Computed values

| Compound | Space group | Case | Functional | Remark | Theoretical E_gap [eV] |
|---|---|---|---|---|---|
| BeCu2SiS4 | Amm2 | - | HSE03 | - | 1.02 |
| Pd8Co2PtFe | No. 6 | - | HSE06 | - | 0.00 |
| Cu2GeTeSe2 | No. 36 | - | r²SCAN | - | 0.17 |
| Pd2LaSbAs | No. 129 | - | HISS+SOC | - | 0.00 |
| Ga2Mn2Se5 | - | 2D form, bilayer, 0° twist, Se over deeper-lying Se | HSE06 | doubtful | 0.45 |
| InCu3 | No. 221 | - | HSE06 | - | 0.00 |
| SnZnHf4 | No. 129 | m/n superlattice, m = 2, n = 2 | HSEsol | - | 0.00 |
| Ni2C | No. 194 | - | HSE06 | - | 0.00 |
| Ti6TlInN2 | P4/mmm | 1 + 1 superlattice | HSE06 | - | 0.00 |
| Sc2LaSi | No. 63 | - | HSE06 | - | 0.00 |
| Sb3TeS | No. 13 | m/n superlattice, m = 2, n = 2 | PBEsol | - | 0.00 |
| VHfSe2S2 | No. 164 | m/n superlattice, m = 2, n = 2 | rVV10 | - | 0.00 |
| In4AgNi | No. 127 | m/n superlattice, m = 2, n = 2 | LAK | - | 0.00 |
| Ga4Se4TeS | No. 25 | m/n superlattice, m = 2, n = 2 | B3LYP | - | 2.93 |
| ZnMgSbN3 | No. 8 | m/n superlattice, m = 2, n = 2 | TASK | - | 1.81 |
| InZnAsS | No. 160 | - | GW (G0W0 from HSE06) | - | 1.19 |
| CoRhWMo | No. 47 | m/n superlattice, m = 2, n = 2 | HSE06 | - | 0.00 |
| BeCu2SiSe2S2 | Pm | 2 + 2 superlattice | HSE06 | doubtful: the cells may differ in a second way, such as a distortion that only some of them made, so their differences needn't come from the stated change | 0.68 |
| SnAlPd2 | No. 14 | m/n superlattice, m = 2, n = 2 | SOGGA11 | - | 0.00 |
| SnTe2 | No. 164 | - | LDA | - | 0.00 |
| Bi2Se2ICl | P3m1 | 1 + 1 superlattice | optPBE-vdW | - | 1.04 |
| Ga3AsSb2 | No. 22 | - | HSE12 | - | 0.00 |
| GeSb2Se4 | - | sheet, two layers, parallel, Se over Ge | HSE06 | - | 0.00 |
| AlAuPt | No. 67 | m/n superlattice, m = 2, n = 2 | WC | - | 0.00 |